Calculated properties

1. (100) 180° DW in polar Pca21-phase ZrO2, biaxially strained by -1% in the plane normal to the polar axis, with the tetragonal pattern kept and the polar layers offset by half a cell: LDA on r²SCAN+rVV10 geometries (remark: not checked against measurements) domain-wall energy 362.3 mJ/m², barrier to translate the whole wall by one step with each O remaining in its original cation tetrahedron 13.4 mJ/m²